Crystal, System, Method, Remark, NQCC C_Q for ¹⁷O [MHz], Quadrupolar asymmetry parameter η_Q
amorphous InGaZnO4 (cooled at 270 K/ps), "O atom (bonded to 1 In, 2 Ga and 1 Zn at 1.86 to 2.43 Å), defect-free, quenched sample 8", r2SCAN, such values missed their lab check; a learned potential made the glass, 3.43, 0.75